DFT results

compound & symmetry & system & functional & remark & result \\
\hline
e + Ru(CO)(N$_2$) → N$_2$ + Ru(CO)+ + 2e (dissociative ionization, gas phase) & - & - & B2GP-PLYP-D3(BJ)//ωB97X-D3(BJ) & not checked against measurements & thermochemical threshold energy at 0 K 8.60 eV \\
gas-phase ligand exchange between SnCl$_2$ and Si$_2$H$_6$ to form SnHCl and SiH$_3$SiH$_2$Cl & - & - & PW6B95-D3(BJ)//ωB97X-D3(BJ) & not checked against measurements; the saddle lies below the separated products & activation enthalpy at 298 K (from separated reactants, singlet path) 64.9 kJ/mol \\
one Pd adatom on unsupported pentagonal single-layer PdS$_2$ & - & - & r²SCAN+rVV10 & not checked against measurements & binding energy of the free neutral atom to the sheet (positive if bound) 2.72 eV \\
low-density a-InGaZnO$_4$ (ρ = 5.24 g/cm³) & - & O atom (bonded to 2 Ga and 1 Zn; 3.65 Å from the defect) at interstitial H (charge -1; as a hydroxyl; nearest metals Ga at 2.4 Å, Zn at 2.5 Å, Ga at 2.6 Å, Zn at 2.6 Å and Zn at 3.0 Å) & r²SCAN & such values missed their lab check; a learned potential made the glass; metals trap two of the electrons, and in HSE06 such forms are almost never as stable as charge +1; includes a lasting rearrangement of the glass & quadrupole coupling C_Q of ¹⁷O 5.67 MHz; field-gradient asymmetry η 0.51 \\
a-InGaZnO (In:Ga:Zn = 3:1:1) & - & In atom (with a share of the trapped electrons; neighbours O at 2.15, 2.15 and 2.38 Å; nearest metal In at 3.22 Å; 2.46 Å from the defect) at an O vacancy holding one H (charge -1; as H on metal; the missing O was bonded to 2 In and 1 Ga; nearest metals Ga at 1.9 Å, In at 2.2 Å, In at 2.5 Å, In at 3.5 Å and In at 3.7 Å) & r²SCAN & not checked against measurements; a learned potential made the glass; it may ionize in a larger cell; metals trap two of the electrons, and in HSE06 such forms are almost never as stable as charge +1; without the cell's charged background, about 0.2 eV higher per unit of positive charge; with the core hole its sign may differ & initial-state In 1s binding-energy shift (relative to its element's mean in the defect-free film) -0.05 eV; initial-state In 1s binding-energy shift (relative to the same atom without the defect) -0.51 eV \\
Si–H oxidation in Si(GeH$_3$)(SiH$_3$)$_2$–H (SiGe model cluster) by HO$_2$⁻(aq) & - & 3 extra explicit H2O, [etchant] = 1 M, multistep oxidation pathway & PBE0-D3(BJ)/SMD//B3LYP-D4 & this method missed its lab check & Gibbs energy of the reactant complex relative to the separated reactants (25 °C) 34.5 kJ/mol; Gibbs energy of the first transition state relative to the separated reactants (Si-O forms, 25 °C) 38.9 kJ/mol; Gibbs energy of the intermediate relative to the separated reactants (adduct, 25 °C) 21.3 kJ/mol; Gibbs energy of the second transition state relative to the separated reactants (H-O forms, Si-H breaks and O-O breaks, 25 °C) 79.2 kJ/mol; Gibbs energy of the product complex relative to the separated reactants (25 °C) -405.4 kJ/mol \\
reactant complex of the gas-phase reaction Hf(N(CH3)2)3Cp + C6H5OH → Hf(OC6H5)(N(CH3)2)2Cp + HN(CH3)2 & - & singlet; second reactant: a molecular model of a phenolic hydroxyl; surface modeled: an oxidised carbon mask, or a resist & PBE0-D3(BJ)//ωB97X-D3(BJ) & not checked against measurements & enthalpy at 298 K relative to the separated reactants -41.6 kJ/mol \\
Si(111), with one Cl on each top Si atom & - & etch step Cl2(g) → Cl (held as an anion, near the surface but with no covalent bond to it) + Cl (on its neighbour Si and a further Si), with the surface's Si-Si parted (the first reaction of Cl2 near the Si-Si back bond of (*Si)3SiCl), 1.15 nm² cell & rev-vdW-DF2//r²SCAN+rVV10 & not checked against measurements & adsorption energy before reaction (negative if bound) -0.13 eV; reaction energy (from the separated reactants to the product) 1.22 eV \\
excess Be atom in non-crystalline Al$_2$O$_3$ & - & charge state +2, averaged over the lowest-energy site in each cell & r²SCAN & a learned potential made the glass & Bader charge of Be 1.76 e; net spin moment 0 μB \\
copper (Cu) & Fm$\bar{3}$m & pure shear stress on the (111) plane in the [$\bar{1}$$\bar{1}$2] direction & r²SCAN & past the first instability in r2SCAN & true shear stress (at 14% shear strain) 7.07 GPa; true shear stress (at 17.5% shear strain) 8.60 GPa; true shear stress (at 21% shear strain) 9.68 GPa; true shear stress (at 24.5% shear strain) 10.2 GPa; true shear stress (at 28% shear strain) 10.3 GPa; true shear stress (at 31.5% shear strain) 10.0 GPa \\
gas-phase dissociative electron attachment e⁻ + MoO2Cl(NMe2) → MoO2(NMe2) + Cl⁻ & - & - & ωB97M-V//ωB97X-D3(BJ) & not checked against measurements & thermochemical threshold energy at 0 K 0.67 eV \\
scission of surface-bound SiCl$_3$CH$_3$ into surface-bound CH$_3$ and SiCl$_3$ on the Ni/Si termination of NiSi(111) & - & - & optB88-vdW//rev-vdW-DF2 & the same calculation in rev-vdW-DF2 missed its lab check; only an estimate, as no saddle converged & activation barrier from the adsorbed reactant 1.14 eV; energy of the transition state relative to the gas-phase reactant 0.58 eV \\
non-crystalline In-Ga oxide of metal composition In:Ga = 3:1 & - & O atom (neighbours In at 2.01 Å (which has 4 O), In at 2.08 Å (6 O), In at 2.11 Å (5 O)), pristine, quenched model 2, 1 eV broadening, energies calibrated against the measured ZnO peak & r²SCAN with a full core hole & such values missed their lab check; a learned potential made the glass & onset of the O K-edge absorption (where the cross-section reaches 0.25 Mb) 530.82 eV; centroid of the O K-edge absorption (over 528 to 548 eV) 538.51 eV; peak energy of the O K-edge absorption (1st of 5 peaks) 533.0 eV; peak energy of the O K-edge absorption (2nd of 5 peaks) 535.3 eV; peak energy of the O K-edge absorption (3rd of 5 peaks) 538.8 eV; peak energy of the O K-edge absorption (4th of 5 peaks) 543.6 eV \\
amorphous SiO$_2$ with 4.1 OH per 100 Å² of surface & - & reaction O-H* + Ru(dmbd)(CO)3 → O-Ru(CO)3(dmbd·H)* (Ru(dmbd)(CO)3 = tricarbonyl(2,3-dimethylbutadiene)ruthenium) at a full inhibitor layer of (dimethylamino)trimethylsilane (bound by SiMe3(NMe2) + H* → SiC3H9* + C2H7N; 2.8 per nm²), supercell area of 1.45 nm² & r²SCAN+rVV10 & not checked against measurements; one patch of a glass that a learned potential made; the slab has a lower form & reaction energy (from the separated reactants to the adsorbed products) 1.33 eV \\
hexane adsorbed on hydroxylated α-Al2O3(0001), with 15.3 bridging OH per nm² & - & intact molecule, surface coverage 0.73 nm^-2 & r²SCAN+rVV10 & - & shortest nonbonded distance from adsorbate H to surface H 1.91 Å \\
gaseous CoCl2Br & - & name: bromodichlorocobalt & ωB97M-V without VV10//ωB97X-D3(BJ) & - & dipole moment 0.36 D \\
wurtzite gallium nitride & P6$_3$mc & Ge-on-N substitution (GeN), M$_{tot}$ = 2 μ_B at q = +3, M$_{tot}$ = 3 μ_B at q = +2 & HSE06 + one-dimensional multiphonon theory & one charge is never the lowest (negative U); the same atoms are lower as another defect; the spin is unsure; a lower electronic state was found; the carrier changes its orbital on the way; one vibration describes it poorly; the repulsion is overstated; such values missed their lab check badly, and real capture can be far faster & direct multiphonon capture cross-section at 300 K (hole capture at charge +2) 1.2e-23 cm²; direct multiphonon capture cross-section at 450 K (hole capture at charge +2) 1.5e-21 cm²; direct multiphonon capture coefficient at 300 K (hole capture at charge +2) 1.2e-16 cm³/s; activation energy of the capture cross-section near 300 K (hole capture at charge +2) 0.36 eV \\
the gas-phase ligand exchange Rh(acac)(cod) + Zn(C2H5)2 → Rh(C2H5)(cod) + Zn(C2H5)(acac) & - & acac: acetylacetonate, cod: 1,5-cyclooctadiene & PW6B95-D3(BJ)//ωB97X-D3(BJ) & not checked against measurements; the saddle lies below the separated products; part of the path wasn't followed, so the barrier may be higher & transition-state enthalpy at 298 K (relative to the separated reactants, singlet path) 12.6 kJ/mol \\
one Au atom on a substrate-free 1H-WSe$_2$ single layer with an isolated Se vacancy in the upper atomic plane of Se & - & - & RPBE on r²SCAN+rVV10 geometries & the same calculation in r2SCAN+rVV10 missed its lab check & binding energy (at its deepest site, against the free atom, positive if bound) 1.79 eV; energy relative to the free atom (at the transition state for passing through) 3.56 eV; energy relative to an adatom on the pristine sheet (at its deepest site) -1.53 eV; energy relative to an adatom on the pristine sheet (at the transition state for passing through) 3.81 eV \\
zircon-type hafnium silicate & - & La-on-Hf substitution (LaHf), most stable geometry for each charge state & DD-r²SCAN & the supercell may bias an open shell's anisotropy; not checked against measurements & lowest principal value of the elastic dipole (positive if it expands the crystal) (charge 0) 26.2 eV; middle principal value of the elastic dipole (positive if it expands the crystal) (charge 0) 28.6 eV; highest principal value of the elastic dipole (positive if it expands the crystal) (charge 0) 33.5 eV \\
isolated system of one neutral magnesium atom and one neutral tungsten atom & - & head-on impact, CM-frame energies, lowest electronic state obtained & scalar-relativistic ωB97M-V & not checked against measurements & distance of closest approach (at 300 eV) 0.764 Å; distance of closest approach (at 1000 eV) 0.541 Å; distance of closest approach (at 3000 eV) 0.3733 Å \\
wet-etch step in which acid hydrolysis with H$_3$O⁺(aq) breaks the B-O bond of B(OH)F-OSi(OH)$_3$ (model cluster for borosilicate glass) & - & 3 extra explicit H2O, [etchant] = 1 M, associative pathway & ωB97M-V/SMD//B3LYP-D4 & this method missed its lab check; the change with temperature is unreliable; probably too high, as the hydronium must stay beside the bond & Gibbs energy barrier at 80 °C (largest rise from the reactants or any minimum reached first) 70.9 kJ/mol; log10 of the Eyring rate per bond in s⁻¹ (80 °C, 1 mol/L of etchant) 2.4; Gibbs energy barrier at 160 °C (largest rise from the reactants or any minimum reached first) 88.8 kJ/mol; log10 of the Eyring rate per bond in s⁻¹ (160 °C, 1 mol/L of etchant) 2.2 \\
4H-silicon carbide & - & Au interstitial defect (Au$_{i}$), at the lowest point of the migration energy curve & r²SCAN & a rival form or path lies close; not checked against measurements & relaxation volume (charge -1, Fermi level at the valence band top) 21.5 Å³; relaxation volume (charge -1, Fermi level at the conduction band bottom) 21.1 Å³ \\
a-InGaZnO (In:Ga:Zn = 2:2:1) & - & H atom (of a hydroxyl; nearest O at 0.987 and 1.94 Å; its O has Ga at 1.97 Å (which has 5 O), Zn at 2.08 Å (4 O), In at 2.32 Å (3 O)) at interstitial H (charge -1; as a hydroxyl; nearest metals Ga at 2.4 Å, Zn at 2.4 Å, Ga at 2.6 Å, In at 2.8 Å and Zn at 2.9 Å) & r²SCAN & such values missed their lab check, which had only other elements; a learned potential made the glass; it may ionize in a larger cell; metals trap two of the electrons, and in HSE06 such forms are almost never as stable as charge +1 & quadrupole coupling C_Q of ²H 0.231 MHz; field-gradient asymmetry η 0.08 \\